Simulation summary

the reaction C2H5* → CH3* + CH2* on Ni/Si-terminated NiSi(010) (axes b < a < c) / harmonic transition-state theory on rev-vdW-DF2 (remark: this method missed its lab check on barriers) / log₁₀ of the forward rate constant kf (s⁻¹) at 200 °C: -9.5 / log₁₀ of the forward rate constant kf (s⁻¹) at 300 °C: -5.6 / log₁₀ of the forward rate constant kf (s⁻¹) at 400 °C: -2.9 / base-10 logarithm of the per-site reverse rate constant in s⁻¹ at 300 °C and unit coverages: -9.3
SiCl3CH3* → SiCl2CH3* + Cl* on the Si-terminated TaSi2(10-12) surface / harmonic transition-state theory on RPBE//rev-vdW-DF2 (remark: the reactant is unbound in this method, so this means little) / log₁₀ of the forward rate constant kf (s⁻¹) at 200 °C: 2.6 / log₁₀ of the forward rate constant kf (s⁻¹) at 300 °C: 4.3 / log₁₀ of the forward rate constant kf (s⁻¹) at 400 °C: 5.4
reaction Al(CH3)2Cl* → Al(CH3)2* + Cl* on Al-terminated θ-CuAl2(001) precovered with 6.8 CH3 per nm², supercell area of 1.46 nm² / harmonic transition-state theory on r2SCAN+rVV10//rev-vdW-DF2 (remark: the same calculation in rev-vdW-DF2 missed its lab check on clean surfaces' barriers; the surface itself rearranges; the layer rearranges into a higher form than its reference, and a lower one may exist; the saddle is mainly another motion than the bond's breaking) / log₁₀ of the forward rate constant kf (s⁻¹) at 200 °C: 3.0 / log₁₀ of the forward rate constant kf (s⁻¹) at 300 °C: 4.4 / log₁₀ of the forward rate constant kf (s⁻¹) at 400 °C: 5.4 / base-10 logarithm of the per-site reverse rate constant in s⁻¹ at 300 °C and unit coverages: 8.5 / log10 of the probability of reaction per impinging gas molecule at 300 °C, provided the layer does not block it: -7.7
CoH(PF2)(PF3)2(a) → Co(PF2)(PF3)2(a) + H(a) on CoAl(110)-Al/Co / harmonic transition-state theory on RPBE//rev-vdW-DF2 (remark: the program warned about an electronic state) / log₁₀ of the forward rate constant kf (s⁻¹) at 200 °C: 12.4 / log₁₀ of the forward rate constant kf (s⁻¹) at 300 °C: 12.6 / log₁₀ of the forward rate constant kf (s⁻¹) at 400 °C: 12.7 / base-10 logarithm of the per-site reverse rate constant in s⁻¹ at 300 °C and unit coverages: 10.2
dissociation of adsorbed WO2Br into adsorbed WO2 and Br on W(110) / harmonic transition-state theory on r2SCAN+rVV10//rev-vdW-DF2 (remark: the same calculation in rev-vdW-DF2 missed its lab check on barriers; an earlier saddle may be higher) / log₁₀ of the forward rate constant kf (s⁻¹) at 200 °C: 8.9 / log₁₀ of the forward rate constant kf (s⁻¹) at 300 °C: 9.5 / log₁₀ of the forward rate constant kf (s⁻¹) at 400 °C: 9.9 / base-10 logarithm of the per-site reverse rate constant in s⁻¹ at 300 °C and unit coverages: 3.8
the reaction Al(C2H5)3* + TiCpCl3* → Al(C2H5)3Cl* + TiCpCl2* on Al-terminated γ-TiAl(110) / harmonic transition-state theory on RPBE//rev-vdW-DF2 (remark: may include the slab's own magnetism; only an estimate, as no saddle converged) / log10(kf/s⁻¹) at 200 °C, per site at unit coverages: -1.8 / log10(kf/s⁻¹) at 300 °C, per site at unit coverages: 0.4 / log10(kf/s⁻¹) at 400 °C, per site at unit coverages: 1.9 / base-10 logarithm of the per-site reverse rate constant in s⁻¹ at 300 °C and unit coverages: -5.6
dissociation of adsorbed HCN into adsorbed CH and N on Ru(10-15) / harmonic transition-state theory on r2SCAN+rVV10//rev-vdW-DF2 (remark: the same calculation in rev-vdW-DF2 missed its lab check on barriers) / log₁₀ of the forward rate constant kf (s⁻¹) at 200 °C: 3.9 / log₁₀ of the forward rate constant kf (s⁻¹) at 300 °C: 5.5 / log₁₀ of the forward rate constant kf (s⁻¹) at 400 °C: 6.6 / base-10 logarithm of the per-site reverse rate constant in s⁻¹ at 300 °C and unit coverages: 0.5 / reactive sticking coefficient at 300 °C (log10): 0.0
decomposition SiCl3I* → SiCl2I* + Cl* over MnP-structured RhSi (011), Si termination, axes b < a < c / harmonic transition-state theory on rev-vdW-DF2 (remark: this method missed its lab check on barriers; further bonds break past the saddle) / log₁₀ of the forward rate constant kf (s⁻¹) at 200 °C: 10.1 / log₁₀ of the forward rate constant kf (s⁻¹) at 300 °C: 10.6 / log₁₀ of the forward rate constant kf (s⁻¹) at 400 °C: 10.9 / base-10 logarithm of the per-site reverse rate constant in s⁻¹ at 300 °C and unit coverages: -2.4 / reactive sticking coefficient at 300 °C (log10): -0.7